Simulation summary

| Crystal | Space group | Case | Method | Result |
|---|---|---|---|---|
| Y2TiN | Immm, no. 71 | (001) slab | r²SCAN | γ_surf 0.88 J/m² |
| scandium vanadate | P-1, no. 2 | - | r²SCAN+U | net magnetization 0.00 Bohr magnetons per atom |
| Mn2Al2Ge | C2/m, no. 12 | (310) slab | r²SCAN | γ_surf 1.27 J/m² |
| Rh4C | R-3m, no. 166 | (0001) slab | r²SCAN | γ_surf 1.51 J/m² |